First-principles data

According to PBEsol ΔSCF on r2SCAN+rVV10 geometries, a Br atom (bonded to Si, and to Hf of the surface) of intact adsorbed SiBr4 on amorphous HfO2 with 6.7 OH per nm² (coverage 0.84 per nm²) (remark: its lab check passed, but had no case like this; one small patch, and a learned potential made the glass; at best metastable, as a reacted form is lower) has an EB(Br 3d5/2) (adsorbate-free surface E_vac = 0, calibrated to one experimental line) of 73.21 eV.
At the RPBE ΔSCF on r2SCAN+rVV10 geometries level, a Br atom (bonded to Si and Co of the surface; one of 2 alike) of reacted SiBr4 (split into Br2Si (on Co and Si) and 2 × Br (on Co and Si)) on Si-terminated bare CoSi2(111) surface (outermost trilayer Si-Co-Si) (coverage 0.91 per nm²) (remark: its lab check passed, but had no case like this; other products may be lower) shows a Br 3d5/2 binding energy (referenced to the Fermi level, calibrated to one measured line) of 68.99 eV.
At the r2SCAN ΔSCF on r2SCAN+rVV10 geometries level, a Br atom (bonded to Si) of intact adsorbed SiBr4 on Ir(111) (clean surface) (coverage 0.98 per nm²) (remark: its lab check passed, but had no case like this; at best metastable, as a reacted form is lower; a charge-transfer final state, so the main line may lie higher) shows a Br 3d5/2 binding energy (referenced to the Fermi level, calibrated to one measured line) of 68.73 eV.
At the PBEsol ΔSCF on r2SCAN+rVV10 geometries level, a Br atom (bonded to 2 La of the surface; accepting 2 H bonds from O) of reacted HBr (split into Br (on La) and H (on O)) on hydroxylated hexagonal La2O3(0001), with 10.0 OH per nm² (coverage 0.83 per nm²) (remark: its lab check passed, but had no case like this; one of several forms of this termination; the surface is metastable, as it has a lower form; other products may be lower; a little less sure, as it converged slowly) shows an EB(Br 3d5/2) (adsorbate-free surface E_vac = 0, calibrated to one experimental line) of 72.23 eV.
According to r2SCAN ΔSCF on r2SCAN+rVV10 geometries, a Br atom (bonded to Zn of the surface; accepting 2 H bonds from S) of reacted HBr (split into Br (on Zn) and H (on S)) on zinc-blende ZnS(110) with one H2S per outermost Zn, two thirds intact and one third as SH + H (coverage 0.82 per nm²) (remark: its lab check passed, but had no case like this; the surface is metastable, as it has a lower form; other products may be lower) has an EB(Br 3d5/2) (adsorbate-free surface E_vac = 0, calibrated to one experimental line) of 73.27 eV.